Calculations on S-for-Si substitution at the (112)[1-10] symmetric tilt grain boundary in MoSi2 with the C11b structure (area per solute atom of 0.82 nm²) with GGA-PBEsol (remark: not checked against measurements) yield a change in ideal work of separation per segregant atom, Rice-Wang thermodynamic model, segregant at its most favourable site on either fracture surface (negative if embrittling) of -1.72 eV.

Calculations on Al at the coincidence boundary between Cu (111) and 3C-SiC (-1-1-1) terminated by C (solute coverage 1 atom per 0.72 nm², 13:9 coincidence cell, 13.9° rotation, SiC strained -1.4% and -1.4%) with GGA-PBEsol (remark: the same calculation in r2SCAN missed its lab check; an idealized interface, with no sites tried inside the SiC; includes a transfer of charge that parted faces wouldn't have) yield a Rice-Wang change in work of separation per solute atom, solute on the SiC fracture surface (negative if embrittling) of -1.86 eV.

Calculations on Ta at the Ru/TiN coincidence phase boundary, (0001) plane of Ru against the Ti-terminated (111) plane of TiN (solute coverage 1 atom per 1.01 nm², 16:13 coincidence cell, 13.9° rotation, TiN strained 0.3% and 0.3%) with GGA-PBEsol (remark: the same calculation in r2SCAN missed its lab check; an idealized interface, with no sites tried inside the TiN; the conductor would break within itself first) yield a change in ideal work of separation per segregant atom, Rice-Wang thermodynamic model, segregant on the Ru fracture surface (negative if embrittling) of -0.29 eV.

Calculations on H at the coincidence interface of Rh(111) with O-terminated α-quartz SiO2(0001) (one solute atom per 0.81 nm², matched at 13:4 surface cells, rotated by 13.9°, SiO2 strained by -1.5% and -1.5%) with RPBE (remark: the same calculation in r2SCAN missed its lab check; an idealized interface, with no sites tried inside the SiO2; the fracture surfaces are metastable; the bare oxygen-rich face may have a lower form) yield a change in ideal work of separation per segregant atom, Rice-Wang thermodynamic model, segregant on the Rh fracture surface (negative if embrittling) of 0.40 eV.

Calculations on boron segregated at the Mo(110)∥TiN(001) coincidence interface (solute coverage 1 atom per 0.84 nm², 12:10 coincidence cell, 26.2° rotation, TiN strained -1.9% and -4.1%) with r²SCAN (remark: this method missed its lab check; an idealized interface, with no sites tried inside the TiN; the fracture surfaces are metastable) yield a Rice-Wang change in work of separation per solute atom, solute on the TiN fracture surface (negative if embrittling) of 4.11 eV and a change in interfacial work of separation ΔW_sep per area, solute on the TiN side after fracture of 0.78 J/m2.

With GGA-PBEsol, we obtain for Al impurity at the (21-31) twin boundary of hcp Ru (area per solute atom of 0.93 nm²) (remark: only its sign in r2SCAN was checked against measurements) a change in ideal work of separation per segregant atom, Rice-Wang thermodynamic model, segregant at its most favourable site on either fracture surface (negative if embrittling) of -0.95 eV.

Calculations on O at the Σ9 (114)[1-10] symmetric tilt grain boundary in fcc Cu (one solute atom per 1.08 nm²) with RPBE (remark: only its sign in r2SCAN was checked against measurements) yield a change in ideal work of separation per segregant atom, Rice-Wang thermodynamic model, segregant at its most favourable site on either fracture surface (negative if embrittling) of -1.47 eV.

With GGA-PBEsol, we obtain for the Si-for-Ni substitution at the coincidence-type interphase boundary between (110)-oriented NiAl and (0001)-oriented Ru (one impurity atom per 0.93 nm², near-coincidence match of 8:15 surface cells, in-plane rotation 30°, misfit accommodated by straining the ruthenium -0.2% and -2.2%) (remark: the same calculation in r2SCAN missed its lab check; an idealized interface, with no sites tried inside the Ru; the conductor would break within itself first) a change in ideal work of separation per segregant atom, Rice-Wang thermodynamic model, segregant on the Ru fracture surface (negative if embrittling) of 0.15 eV.

With GGA-PBEsol, we obtain for S solute at the CSL-matched Rh(111)‖Ti(0001) interface (one impurity atom per 1.00 nm², near-coincidence match of 16:13 surface cells, in-plane rotation 13.9°, misfit accommodated by straining the titanium 1.6% and 1.6%) (remark: the same calculation in r2SCAN missed its lab check; an idealized interface, with no sites tried inside the Ti; a lower, rearranged form isn't counted; the conductor would break within itself first) a change in ideal work of separation per segregant atom, Rice-Wang thermodynamic model, segregant on the Ti fracture surface (negative if embrittling) of -3.10 eV.

With RPBE, we obtain for the Σ5 (310)[001] symmetric tilt grain boundary in CsCl-type RhAl containing interstitial F (area per solute atom of 0.84 nm²) (remark: not checked against measurements) a change in ideal work of separation per segregant atom, Rice-Wang thermodynamic model, segregant at its most favourable site on either fracture surface (negative if embrittling) of -2.48 eV.

Calculations on silver at the Σ3 (110) twist boundary in body-centered cubic molybdenum (area per solute atom of 0.84 nm²) with r²SCAN (remark: only its sign was checked against measurements) yield a solute-induced change in the work of separation per solute atom in the Rice-Wang model, solute staying where cleavage leaves it (negative = embrittling) of -1.31 eV and a ΔW_sep per unit area, no solute redistribution after cleavage of -0.25 J/m2.

With rev-vdW-DF2, we obtain for carbon at the coherent interface between copper (111) and bilayer hexagonal BN (solute coverage 1 atom per 0.66 nm², 1:1 coincidence cell, 0° rotation, BN strained 0.7% and 0.7%) (remark: the same calculation in r2SCAN missed its lab check; an idealized interface, with no sites tried inside the BN) a change in ideal work of separation per segregant atom, Rice-Wang thermodynamic model, segregant on the Cu fracture surface (negative if embrittling) of -0.01 eV.

With GGA-PBEsol, we obtain for interstitial O at the metastable form of the coincidence interface of Si-terminated NiSi2(111) with N-terminated TiN(111) (one solute atom per 0.88 nm², matched at 7:12 surface cells, rotated by 10.9°, TiN strained by -2.8% and -2.8%) (remark: the same calculation in r2SCAN missed its lab check; an idealized interface, with no sites tried inside the TiN; the clean interface may be only metastable; a lower, rearranged form isn't counted; the fracture surfaces are metastable; a lower, rearranged form on a fracture surface isn't counted; the conductor would break within itself first) a Rice-Wang change in work of separation per solute atom, solute on the NiSi2 fracture surface (negative if embrittling) of -0.38 eV.

With RPBE, we obtain for Cl substituting for Si at the Σ9 (221)[1-10] symmetric tilt grain boundary in fluorite CoSi2 (area per solute atom of 1.27 nm²) (remark: not checked against measurements) a change in ideal work of separation per segregant atom, Rice-Wang thermodynamic model, segregant at its most favourable site on either fracture surface (negative if embrittling) of -2.62 eV.

Calculations on Ru substituting for Cu at the Σ5 (310)[001] symmetric tilt grain boundary in θ-CuAl2 (one solute atom per 0.91 nm²) with RPBE (remark: not checked against measurements) yield a change in ideal work of separation per segregant atom, Rice-Wang thermodynamic model, segregant at its most favourable site on either fracture surface (negative if embrittling) of 0.08 eV.

With RPBE, we obtain for interfacial P in the Rh(111)/Ta-TaN(0001) coincidence interface (Ta-terminated TaN, WC structure type) (solute coverage 1 atom per 1.00 nm², 16:13 coincidence cell, 13.9° rotation, TaN strained 1.5% and 1.5%) (remark: the same calculation in r2SCAN missed its lab check; an idealized interface, with no sites tried inside the TaN; the conductor would break within itself first) a Rice-Wang change in work of separation per solute atom, solute on the TaN fracture surface (negative if embrittling) of -1.73 eV.